First-principles data

r²SCAN predicts that Hf₇Bi [No. 139] has an E_f of 0.0 eV atom⁻¹.

r2SCAN+U+rVV10 predicts that K2AgVCl6 [C2/m] has a distance between the nearest vanadium and chlorine atoms of 2.38 angstrom, a distance between the nearest silver and chlorine atoms of 2.65 angstrom and a distance between the nearest potassium and chlorine atoms of 3.16 angstrom.

r²SCAN gives CaMg(AsO4)F [C2/c] (remark: elastically unstable) an elastic stiffness constant C11 of 171 GPa, an elastic stiffness constant C12 of 57.0 GPa, an elastic stiffness constant C13 of 44.9 GPa, an elastic stiffness constant C22 of 221 GPa, an elastic stiffness constant C23 of 59.7 GPa and an elastic stiffness constant C33 of 144 GPa.

r2SCAN+U predicts that LiFeGaF₆ [No. 102] has an E_f of -2.9 eV atom⁻¹.

r²SCAN gives La₃Pd₄Cu₂ [No. 12] (remark: metallic, and in good metals electrons carry most of the heat) a K/G of 4.78, a longitudinal sound velocity of 3.64 km/s, a transverse speed of sound of 1.47 km/s, an average sound velocity of 1.67 km/s, a Debye characteristic temperature of 177 K and a minimum lattice thermal conductivity of 0.47 W/(m·K).

r²SCAN predicts that CaZnAl [No. 166] has an optical dielectric constant (real part, 633 nm) of -13 and an optical dielectric constant (imaginary part, 633 nm) of 16.

r²SCAN predicts that K2NiF4-type Ba₂PbO₄ has a density of states effective mass for electrons of 0.47 m0, an effective DOS N_c (T = 300 K) of 8.1e+18 per cm³, a gap to the next-higher conduction band of 2.87 eV, a hole effective mass m_p* of 2.0 m0, a hole DOS effective mass of 7.0 m0 and an effective valence band density of states (300 K) of 4.7e+20 per cm³.

r²SCAN gives Ti3Ir2Au [P4/mmm] a Ti 3d projected DOS at the Fermi level (states/eV per Ti atom) of 0.97, an Ir 5d projected DOS at the Fermi level (states/eV per Ir atom) of 0.29 and an Au 5d projected DOS at the Fermi level (states/eV per Au atom) of 0.11.

r2SCAN+U shifted to the HSE06 gap gives CaVP₂O₇ [No. 2] a n(0) of 1.70, a high-frequency dielectric constant ε_∞ of 2.88, an index of refraction at 589 nm of 1.71, an optical anisotropy Δn in the long-wavelength limit of 0.023, a 589 nm birefringence of 0.024 and an Abbe no. of 65.

r2SCAN+rVV10 gives recoil-free γ-ray resonance absorption by neptunium-237 in FrCuNpSe₃ [No. 63] a Np isomer shift δ (vs. NpAl₂) of 3 mm/s.

r²SCAN predicts that SrCaPdAg [No. 216] has an absorption cross section per particle volume (C_abs/V) for a small sphere immersed in water, 400 to 700 nm of 35 μm²/μm³ and an absorption cross section per particle volume (C_abs/V) for a small sphere immersed in water, 700 to 1350 nm of 7.2 μm²/μm³.

r2SCAN+rVV10 shifted to the HSE06 gap predicts that Bi₃PS₃ [No. 11] has a n(0) of 4.55, a high-frequency dielectric constant ε_∞ of 20.7, an index of refraction at 589 nm of 5.03, an optical anisotropy Δn in the long-wavelength limit of 1.266, a 589 nm birefringence of 0.395 and a direct absorption onset at α = 1 μm⁻¹ of 0.95 eV.

r²SCAN gives MgAg₂Ga₂ [No. 166] a wavelength of the dip in R(λ) of 670 nm and a reflectivity at the dip wavelength of 67 %.

r²SCAN gives YZn₁₂ [No. 139] a reflectivity at 450 nm of 71 %, a reflectivity at 550 nm of 67 %, a reflectivity at 633 nm of 61 % and a reflectivity at 650 nm of 60 %.

r2SCAN+rVV10 gives CrMoSe₂S₂ [No. 187] a density of states effective mass for electrons of 3.7 m0, an effective DOS N_c (T = 300 K) of 1.8e+20 per cm³, an energy separation to the next conduction band of the same spin of 0.00 eV, a hole effective mass m_p* of 0.93 m0, a hole DOS effective mass of 0.95 m0 and an effective valence band density of states (300 K) of 2.3e+19 per cm³.

r²SCAN predicts that Ni₅Zn₂As [No. 139] has an interband imaginary permittivity ε″ at 3 eV of 9.0 and an interband imaginary permittivity ε″ at 5 eV of 8.1.

r²SCAN gives Ca₂YCu₂ [No. 127] a N(E_F) of 0.60 per eV per atom.

r2SCAN+rVV10 predicts that Bi2CuZrS5 [Cmc21] has a mean net atomic charge of Bi from Bader analysis of 1.18 e, a mean net atomic charge of Cu from Bader analysis of 0.49 e, a mean net atomic charge of Zr from Bader analysis of 2.10 e and a mean net atomic charge of S from Bader analysis of -0.99 e.

r2SCAN+rVV10 predicts that SbPS₄ [No. 20] has a theoretical smallest valence-to-conduction band separation at the same k-point of 2.19 eV and a theoretical E_g^SOC of 1.97 eV.

r²SCAN gives Y₆Ni₂S [No. 14] an atomic volume of 25 A^3/atom.

r2SCAN+rVV10 predicts that La₆IrTe₂ [No. 189] has a magnetization M of 0.1 μB per atom.

r²SCAN gives CaY₃Se₄ [No. 65] an absorption cross section per particle volume (C_abs/V) for a small sphere immersed in water, 400 to 700 nm of 39 μm²/μm³ and an absorption cross section per particle volume (C_abs/V) for a small sphere immersed in water, 700 to 1350 nm of 13 μm²/μm³.

r2SCAN+rVV10 predicts that Y₂Te₅ [No. 63] has a lightness (L*) of 65, a redness (a*) of 23, a b* of 1 and a colour coordinate C* (CIELAB) of 23.

r²SCAN gives Rh7In [Fm-3m] a reflectivity at 450 nm of 69 %, a reflectivity at 550 nm of 77 %, a reflectivity at 633 nm of 82 % and a reflectivity at 650 nm of 82 %.